r2SCAN+U predicts that β-V₆Fe₄Cu₃O₂₄ has an O 2p PDOS per atom integrated over occupied states of 4.9 and a band center ε_2p − E_VBM of occupied O states of -2.61 eV.

r2SCAN gives silver ruthenium oxide (Ag₂RuO₄) (C2/m) an Ag 4d PDOS per atom integrated over occupied states of 9.6, an Ag 4d-band center vs. EF (occupied states) of -3.27 eV, a Ru 4d PDOS per atom integrated over occupied states of 5.6, a Ru 4d-band center vs. EF (occupied states) of -4.26 eV, an O 2p PDOS per atom integrated over occupied states of 4.8 and an O 2p-band center vs. EF (occupied states) of -3.95 eV.

r2SCAN+U+rVV10 predicts that francium manganese oxide (Fr₃MnO₄) (Imm2) has a Mn 3d PDOS per atom integrated over occupied states of 4.8, a band center ε_3d − E_VBM of occupied Mn states of -4.09 eV, an O 2p PDOS per atom integrated over occupied states of 5.0 and a band center ε_2p − E_VBM of occupied O states of -2.62 eV.

r2SCAN+U gives InV(PO4)2 (C2/m) an In 5s PDOS per atom integrated over occupied states of 0.5, a band center ε_5s − E_VBM of occupied In states of -7.51 eV, an In 5p PDOS per atom integrated over occupied states of 0.7, a band center ε_5p − E_VBM of occupied In states of -6.08 eV, a V 3d PDOS per atom integrated over occupied states of 3.0 and a band center ε_3d − E_VBM of occupied V states of -2.20 eV.

r2SCAN+U gives barium cobalt fluoride (Ba₂CoF₆) (Cmce) a Ba 5p PDOS per atom integrated over occupied states of 5.9, a band center ε_5p − E_VBM of occupied Ba states of -10.57 eV, a Co 3d PDOS per atom integrated over occupied states of 7.1, a band center ε_3d − E_VBM of occupied Co states of -2.14 eV, a F 2p PDOS per atom integrated over occupied states of 5.8 and a band center ε_2p − E_VBM of occupied F states of -3.30 eV.

r2SCAN predicts that strontium palladium gallium silicide (SrPdGaSi₂) (I4̄m2) has a Si 3p PDOS per atom integrated over occupied states of 3.1 and a Si 3p-band center vs. EF (occupied states) of -3.51 eV.

r2SCAN+U predicts that chromium vanadium oxide (CrVO₃) (P1) has a Cr 3d PDOS per atom integrated over occupied states of 4.1, a band center ε_3d − E_VBM of occupied Cr states of -3.32 eV, a V 3d PDOS per atom integrated over occupied states of 3.1, a band center ε_3d − E_VBM of occupied V states of -2.63 eV, an O 2p PDOS per atom integrated over occupied states of 5.0 and a band center ε_2p − E_VBM of occupied O states of -4.79 eV.

r2SCAN+rVV10 predicts that yttrium aluminum selenide (YAlSe₃) (Pm) has an Y 4d PDOS per atom integrated over occupied states of 1.8, an Al 3p PDOS per atom integrated over occupied states of 1.7, a Se 4p PDOS per atom integrated over occupied states of 4.6 and a band center ε_4p − E_VBM of occupied Se states of -1.95 eV.

r2SCAN gives lanthanum iron germanide (La₆FeGe₂) (P6̄2m) a Ge 4s PDOS per atom integrated over occupied states of 1.4, a Ge 4s-band center vs. EF (occupied states) of -7.95 eV, a Ge 4p PDOS per atom integrated over occupied states of 3.0 and a Ge 4p-band center vs. EF (occupied states) of -1.81 eV.

r2SCAN gives ZrSc₃C₂Sb₂ (P3m1) a Sb 5p PDOS per atom integrated over occupied states of 3.6 and a Sb 5p-band center vs. EF (occupied states) of -3.33 eV.

r2SCAN+rVV10 predicts that Cs₃H₂Br (P3̄m1) has a Cs 5p PDOS per atom integrated over occupied states of 6.0, a band center ε_5p − E_VBM of occupied Cs states of -8.16 eV, a H 1s PDOS per atom integrated over occupied states of 1.6, a band center ε_1s − E_VBM of occupied H states of -0.34 eV, a Br 4p PDOS per atom integrated over occupied states of 5.8 and a band center ε_4p − E_VBM of occupied Br states of -2.14 eV.

r2SCAN predicts that the La-Mg-Ag compound LaMgAg₄ (F4̄3m) has a La 5d PDOS per atom integrated over occupied states of 2.6, a La 5d-band center vs. EF (occupied states) of -2.18 eV, a La 4f PDOS per atom integrated over occupied states of 0.2, a La 4f-band center vs. EF (occupied states) of -1.84 eV, an Ag 4d PDOS per atom integrated over occupied states of 9.8 and an Ag 4d-band center vs. EF (occupied states) of -4.97 eV.